## a free-standing (001) film of 6 cation layers cut from tetragonal (P42/nmc) HfO2, indexed on a 3.6 × 3.6 × 5.2 Å cell, with 1 × (O replaced by 2 Cl) on each face per 25 Å² cell
one-shot HSE06 on r2SCAN+rVV10 orbitals and geometries results
remark: this method missed its lab check; it may have no barrier to the lower form; only metastable; the k-mesh can miss a band edge
depth of the bulk valence band maximum below the average of the two surface vacuum levels: 9.96 eV

## alpha-quartz silica, point defect Tc<sub>Si</sub>, total spin moment of 2 μB in the +1 charge state and 1 μB in the 0 charge state
HISS results
remark: the spin is unsure; this method missed its lab check
(+/0) charge transition level above the VBM: 3.87 eV
(+/0) charge transition level below the CBM: 5.10 eV